Computed values

hexagonal Bi3Ba3K2 (P63/mcm) by r²SCAN+rVV10 → incompressibility 23 GPa